Calculations on MgZn3S2Se2 (Fmm2) with B3PW91 yield a calculated band gap E_g of 3.27 eV.
With hybrid DFT (HSE06), we obtain for CrAg3Se4 (P-43m) (remark: doubtful: the cell isn't fully relaxed) a calculated band gap E_g of 0.00 eV.
With hybrid DFT (HSE06), we obtain for Pt4GaAl3 (P4/mmm) a calculated band gap E_g of 0.00 eV.
With ωB97X, we obtain for ordered Ge0.25Si0.75 (No. 31) a calculated band gap E_g of 5.21 eV.